Calculated properties

## Sb + Te system (two neutral atoms in free space), lowest electronic state found, head-on collision, by centre-of-mass energy
scalar-relativistic PBE0 results
remark: not checked against measurements
distance of closest approach at 1 eV: 2.049 Å
distance of closest approach at 3 eV: 1.967 Å
distance of closest approach at 10 eV: 1.797 Å
distance of closest approach at 30 eV: 1.564 Å
distance of closest approach at 100 eV: 1.264 Å
distance of closest approach at 300 eV: 1.007 Å

## Ti + Rh system (two neutral atoms in free space), lowest electronic state found, head-on collision, by centre-of-mass energy
scalar-relativistic MP2 results
remark: not checked against measurements; less sure, as one determinant describes the pair poorly; far from CCSD(T), as second order isn't enough
distance of closest approach at 1 eV: 1.455 Å
distance of closest approach at 3 eV: 1.430 Å
distance of closest approach at 10 eV: 1.346 Å

## Ni + Sn system (two neutral atoms in free space), lowest electronic state found, head-on collision, by centre-of-mass energy
scalar-relativistic r²SCAN results
remark: not checked against measurements
distance of closest approach at 1 eV: 1.797 Å
distance of closest approach at 3 eV: 1.715 Å
distance of closest approach at 10 eV: 1.555 Å
distance of closest approach at 30 eV: 1.348 Å
distance of closest approach at 100 eV: 1.095 Å
distance of closest approach at 300 eV: 0.858 Å

## Ca + Nb system (two neutral atoms in free space), lowest electronic state found, head-on collision, by centre-of-mass energy
scalar-relativistic LDA results
remark: not checked against measurements
distance of closest approach at 1000 eV: 0.566 Å
distance of closest approach at 3000 eV: 0.3878 Å

## an isolated pair of neutral F atoms, lowest electronic state found, head-on collision, by centre-of-mass energy
scalar-relativistic MP2 results
remark: not checked against measurements
distance of closest approach at 1 eV: 1.112 Å
distance of closest approach at 3 eV: 1.051 Å
distance of closest approach at 10 eV: 0.935 Å
distance of closest approach at 30 eV: 0.792 Å
distance of closest approach at 100 eV: 0.614 Å
distance of closest approach at 1000 eV: 0.2804 Å

## Kr + Ru system (two neutral atoms in free space), lowest electronic state found, head-on collision, by centre-of-mass energy
scalar-relativistic MP2 results
remark: not checked against measurements
distance of closest approach at 3 eV: 1.949 Å
distance of closest approach at 10 eV: 1.671 Å
distance of closest approach at 30 eV: 1.415 Å
distance of closest approach at 100 eV: 1.139 Å
distance of closest approach at 300 eV: 0.900 Å
distance of closest approach at 1000 eV: 0.647 Å

## Sc + Ni system (two neutral atoms in free space), lowest electronic state found, head-on collision, by centre-of-mass energy
scalar-relativistic ωB97M-V results
remark: not checked against measurements
distance of closest approach at 1 eV: 1.589 Å
distance of closest approach at 3 eV: 1.486 Å
distance of closest approach at 10 eV: 1.320 Å
distance of closest approach at 30 eV: 1.133 Å
distance of closest approach at 100 eV: 0.902 Å
distance of closest approach at 300 eV: 0.697 Å

## an isolated pair of neutral Ru and Cd atoms, lowest electronic state found, head-on collision, by centre-of-mass energy
scalar-relativistic r²SCAN results
remark: not checked against measurements
distance of closest approach at 1 eV: 2.141 Å
distance of closest approach at 3 eV: 1.969 Å
distance of closest approach at 10 eV: 1.733 Å
distance of closest approach at 30 eV: 1.480 Å
distance of closest approach at 100 eV: 1.189 Å
distance of closest approach at 300 eV: 0.934 Å

## Cr + As system (two neutral atoms in free space), lowest electronic state found, head-on collision, by centre-of-mass energy
scalar-relativistic ωB97M-V results
remark: not checked against measurements
distance of closest approach at 1000 eV: 0.541 Å
distance of closest approach at 3000 eV: 0.3811 Å

## an isolated pair of neutral K and Rb atoms, lowest electronic state found, head-on collision, by centre-of-mass energy
scalar-relativistic Hartree-Fock results
remark: not checked against measurements
distance of closest approach at 1000 eV: 0.547 Å
distance of closest approach at 3000 eV: 0.374 Å

## Nb + Sb system (two neutral atoms in free space), lowest electronic state found, head-on collision, by centre-of-mass energy
scalar-relativistic Hartree-Fock results
remark: not checked against measurements
distance of closest approach at 1000 eV: 0.705 Å
distance of closest approach at 3000 eV: 0.501 Å

## an isolated pair of neutral As and Hg atoms, lowest electronic state found, head-on collision, by centre-of-mass energy
scalar-relativistic LDA results
remark: not checked against measurements
distance of closest approach at 1000 eV: 0.689 Å
distance of closest approach at 3000 eV: 0.507 Å

## P + Au system (two neutral atoms in free space), lowest electronic state found, head-on collision, by centre-of-mass energy
scalar-relativistic r²SCAN results
remark: not checked against measurements
distance of closest approach at 1000 eV: 0.588 Å
distance of closest approach at 3000 eV: 0.4126 Å

## Si + Hg system (two neutral atoms in free space), lowest electronic state found, head-on collision, by centre-of-mass energy
scalar-relativistic ωB97M-V results
remark: not checked against measurements
distance of closest approach at 1 eV: 1.993 Å
distance of closest approach at 3 eV: 1.831 Å
distance of closest approach at 10 eV: 1.591 Å
distance of closest approach at 30 eV: 1.339 Å
distance of closest approach at 100 eV: 1.064 Å
distance of closest approach at 300 eV: 0.827 Å

## Br + Os system (two neutral atoms in free space), lowest electronic state found, head-on collision, by centre-of-mass energy
scalar-relativistic PBE0 results
remark: not checked against measurements; lacks spin-orbit coupling, which matters here
distance of closest approach at 1 eV: 1.821 Å
distance of closest approach at 3 eV: 1.752 Å
distance of closest approach at 10 eV: 1.610 Å
distance of closest approach at 30 eV: 1.414 Å
distance of closest approach at 100 eV: 1.162 Å

## an isolated pair of neutral As and Hf atoms, lowest electronic state found, head-on collision, by centre-of-mass energy
scalar-relativistic ωB97M-V results
remark: not checked against measurements; lacks spin-orbit coupling, which matters here
distance of closest approach at 1 eV: 1.850 Å
distance of closest approach at 3 eV: 1.779 Å
distance of closest approach at 10 eV: 1.624 Å
distance of closest approach at 30 eV: 1.409 Å
distance of closest approach at 100 eV: 1.135 Å

## Al + Ca system (two neutral atoms in free space), lowest electronic state found, head-on collision, by centre-of-mass energy
scalar-relativistic PBE0 results
remark: not checked against measurements
distance of closest approach at 1000 eV: 0.4255 Å
distance of closest approach at 3000 eV: 0.264 Å

## Ca + Fe system (two neutral atoms in free space), lowest electronic state found, head-on collision, by centre-of-mass energy
scalar-relativistic LDA results
remark: not checked against measurements
distance of closest approach at 1 eV: 1.535 Å
distance of closest approach at 3 eV: 1.449 Å
distance of closest approach at 10 eV: 1.295 Å
distance of closest approach at 30 eV: 1.114 Å
distance of closest approach at 100 eV: 0.884 Å
distance of closest approach at 300 eV: 0.689 Å

## Si + Sn system (two neutral atoms in free space), lowest electronic state found, head-on collision, by centre-of-mass energy
scalar-relativistic ωB97M-V results
remark: not checked against measurements
distance of closest approach at 1 eV: 1.856 Å
distance of closest approach at 3 eV: 1.754 Å
distance of closest approach at 10 eV: 1.554 Å
distance of closest approach at 30 eV: 1.308 Å
distance of closest approach at 100 eV: 1.022 Å
distance of closest approach at 300 eV: 0.791 Å

## Ca + Y system (two neutral atoms in free space), lowest electronic state found, head-on collision, by centre-of-mass energy
scalar-relativistic Hartree-Fock results
remark: not checked against measurements
distance of closest approach at 1 eV: 2.583 Å
distance of closest approach at 3 eV: 2.237 Å
distance of closest approach at 10 eV: 1.800 Å
distance of closest approach at 30 eV: 1.448 Å
distance of closest approach at 100 eV: 1.094 Å
distance of closest approach at 300 eV: 0.822 Å

## Li + Te system (two neutral atoms in free space), lowest electronic state found, head-on collision, by centre-of-mass energy
scalar-relativistic PBE0 results
remark: not checked against measurements
distance of closest approach at 1000 eV: 0.3369 Å
distance of closest approach at 3000 eV: 0.2041 Å

## Ru + Au system (two neutral atoms in free space), lowest electronic state found, head-on collision, by centre-of-mass energy
scalar-relativistic MP2 results
remark: not checked against measurements
distance of closest approach at 1 eV: 1.968 Å
distance of closest approach at 3 eV: 1.876 Å
distance of closest approach at 10 eV: 1.692 Å
distance of closest approach at 30 eV: 1.470 Å
distance of closest approach at 100 eV: 1.207 Å

## He + W system (two neutral atoms in free space), lowest electronic state found, head-on collision, by centre-of-mass energy
scalar-relativistic CCSD(T) results
remark: not checked against measurements; lacks spin-orbit coupling, which matters here
distance of closest approach at 1 eV: 1.796 Å
distance of closest approach at 3 eV: 1.424 Å
distance of closest approach at 10 eV: 1.158 Å
distance of closest approach at 30 eV: 0.918 Å
distance of closest approach at 100 eV: 0.665 Å

## an isolated pair of neutral Li and Ge atoms, lowest electronic state found, head-on collision, by centre-of-mass energy
scalar-relativistic CCSD(T) results
remark: not checked against measurements
distance of closest approach at 1000 eV: 0.2717 Å
distance of closest approach at 3000 eV: 0.1616 Å

## Co + Ru system (two neutral atoms in free space), lowest electronic state found, head-on collision, by centre-of-mass energy
scalar-relativistic MP2 results
remark: not checked against measurements; less sure, as one determinant describes the pair poorly; far from CCSD(T), as second order isn't enough
distance of closest approach at 1 eV: 1.465 Å
distance of closest approach at 3 eV: 1.437 Å
distance of closest approach at 10 eV: 1.352 Å

## Li + Ga system (two neutral atoms in free space), lowest electronic state found, head-on collision, by centre-of-mass energy
scalar-relativistic CCSD(T) results
remark: not checked against measurements
distance of closest approach at 1 eV: 1.781 Å
distance of closest approach at 3 eV: 1.525 Å
distance of closest approach at 10 eV: 1.190 Å
distance of closest approach at 30 eV: 0.900 Å
distance of closest approach at 100 eV: 0.646 Å
distance of closest approach at 300 eV: 0.4411 Å

## Si + Tc system (two neutral atoms in free space), lowest electronic state found, head-on collision, by centre-of-mass energy
scalar-relativistic CCSD(T) results
remark: not checked against measurements
distance of closest approach at 1000 eV: 0.522 Å
distance of closest approach at 3000 eV: 0.352 Å

## an isolated pair of neutral Sr and Nb atoms, lowest electronic state found, head-on collision, by centre-of-mass energy
scalar-relativistic ωB97M-V results
remark: not checked against measurements
distance of closest approach at 1000 eV: 0.648 Å
distance of closest approach at 3000 eV: 0.4639 Å

## an isolated pair of neutral H and Hg atoms, lowest electronic state found, head-on collision, by centre-of-mass energy
scalar-relativistic PBE0 results
remark: not checked against measurements
distance of closest approach at 1 eV: 1.328 Å
distance of closest approach at 3 eV: 1.193 Å
distance of closest approach at 10 eV: 0.990 Å
distance of closest approach at 30 eV: 0.778 Å
distance of closest approach at 100 eV: 0.556 Å
distance of closest approach at 300 eV: 0.3813 Å

## Ti + Mn system (two neutral atoms in free space), lowest electronic state found, head-on collision, by centre-of-mass energy
scalar-relativistic MP2 results
remark: not checked against measurements; far from CCSD(T), as second order isn't enough
distance of closest approach at 10 eV: 1.172 Å
distance of closest approach at 30 eV: 1.059 Å

## an isolated pair of neutral Ag and Pb atoms, lowest electronic state found, head-on collision, by centre-of-mass energy
scalar-relativistic LDA results
remark: not checked against measurements
distance of closest approach at 300 eV: 1.017 Å
distance of closest approach at 1000 eV: 0.762 Å
distance of closest approach at 3000 eV: 0.560 Å

## Ne + Tl system (two neutral atoms in free space), lowest electronic state found, head-on collision, by centre-of-mass energy
scalar-relativistic ωB97M-V results
remark: not checked against measurements; lacks spin-orbit coupling, which matters here
distance of closest approach at 1 eV: 2.144 Å
distance of closest approach at 3 eV: 1.859 Å
distance of closest approach at 10 eV: 1.555 Å
distance of closest approach at 30 eV: 1.292 Å
distance of closest approach at 100 eV: 1.013 Å